Simulation summary

rock-salt NdSe (Fm-3m) by r2SCAN+rVV10 => density ρ 7.02 g cm⁻³, decomposition energy (negative if stable) -72 meV per atom, total DOS at the Fermi energy 0.49 per eV per atom
monoclinic PdSiS$_3$ (C2/m) by r2SCAN => density ρ 3.00 g cm⁻³, decomposition energy (negative if stable) 52 meV per atom, E$_{coh}$ 4.12 eV per atom
brownmillerite Sr$_2$In$_2$O$_5$ (Ima2) by r2SCAN => density ρ 5.73 g cm⁻³, decomposition energy (negative if stable) 46 meV per atom, E$_{coh}$ 4.85 eV per atom
Ta6O (C2/m) by r2SCAN => density ρ 16.06 g cm⁻³, decomposition energy (negative if stable) 9 meV per atom, E$_{coh}$ 7.85 eV per atom, total DOS at the Fermi energy 0.52 per eV per atom
orthorhombic MgSn$_2$As$_2$ (Cmc2$_1$) by r2SCAN+rVV10 => density ρ 5.18 g cm⁻³, decomposition energy (negative if stable) 84 meV per atom, E$_{coh}$ 3.21 eV per atom
tetragonal Rb$_2$AuI$_4$ (P4/mmm) by r2SCAN => density ρ 4.44 g cm⁻³, decomposition energy (negative if stable) 43 meV per atom, E$_{coh}$ 2.43 eV per atom
orthorhombic Er$_7$Ni$_2$Te$_2$ (Imm2) by r2SCAN+rVV10 => density ρ 9.35 g cm⁻³, decomposition energy (negative if stable) -9 meV per atom, total DOS at the Fermi energy 0.69 per eV per atom
monoclinic BiMg$_2$O$_4$ (C2/m) by r2SCAN => density ρ 5.93 g cm⁻³, decomposition energy (negative if stable) 135 meV per atom, E$_{coh}$ 4.48 eV per atom